Computed values

- Co1 Ni2 Se4 in C2/m, +1% biaxial strain parallel to (010): MACE-MPA-0 (machine-learned potential) energy relative to the unstrained cell 1.287 meV/atom, mean in-plane stress, positive in tension 1.216 GPa